compound, space group, system, method, remark, result
InPbCsBrCl5, P1, -, DD-PBE0, -, calculated band-gap energy 5.62 eV
Sb6S2Te7, C2/m, "P substituting for Te (site 2 of 4), 1 in 21", DFT (PBEsol), -, calculated energy gap between occupied and unoccupied states 0.000 eV
ordered AlP0.25As0.75, I-42m, -, DD-RSH-CAM, -, calculated widest band gap in the vicinity of the Fermi level 2.195 eV; calculated energy gap between occupied and unoccupied states 2.195 eV
HfTi5V2N4, Pm, "neutral Ti vacancy (site 3 of 5), 36-atom cell, from the pure elements", HSE06 hybrid DFT, doubtful: it includes the strain energy of another functional's geometry, energy of formation 3.89 eV
Ti2Ag, I4/mmm, "Na substituting for Ag, 20% Na", r2SCAN meta-GGA, -, DOS within ~0.4 eV of E_F 0.764 states/eV per atom
Bi3In3Se8, R-3m, -, r2SCAN meta-GGA, -, average volume per atom 30.5 Å3/atom
TaLaBa2O6, R-3, "Cs dopant on a Ba site, 25% Cs-doped", HSE06 hybrid DFT, doubtful: the cell isn't fully relaxed, calculated widest band gap in the vicinity of the Fermi level 4.763 eV; calculated energy gap between occupied and unoccupied states 0.000 eV; M_tot per cell 1 μB; largest local spin magnetic moment μ_spin 0.287 μB
(001)-oriented Al2NiSr surface, Cmcm, 10.7 Å thick, DFT (PBEsol), -, calculated band-gap energy 0.00 eV
fergusonite LuNbO4, C2/c, "In substituting for Nb, 1 in 4", HSE06 hybrid DFT, doubtful: it includes the strain energy of another functional's geometry, energy of substitution 9.43 eV
(100)-oriented AlAgZr2 surface, I4/mmm, 6.4 Å thick, EAM (force field), -, surface energy 1.35 J/m²
Al4AuCuSc6, I4/mmm, -, HSE12s, -, Debye temperature Θ_D from the average sound velocity 406.1 K
Sn2AgLa5, I4/mmm, "neutral antisite La on the Sn sublattice, 32 atoms per supercell", HISS, -, DOS within ~0.4 eV of E_F 0.862 states/eV per atom